Simulation summary

the (01-1) triclinic In$_{7}$AuY$_{8}$O$_{24}$ surface (space group #2) was studied in DFT-r2SCAN, where its surface energy equals 1.1 J/m2. The (001) surface of La31YCTe23 (space group P1) was studied in r2SCAN+rVV10, where its surface energy equals 0.9 J/m2. the (010) orthorhombic BeZnSe$_{2}$ surface (space group #31) was studied in DFT-r2SCAN, where its surface energy equals 0.4 J/m2. the (110) triclinic MoSi$_{7}$Se$_{8}$S$_{7}$F surface (space group #1) was studied in r2SCAN+rVV10 (remark: perhaps lowered by a distortion), where its surface energy equals 0.5 J/m2.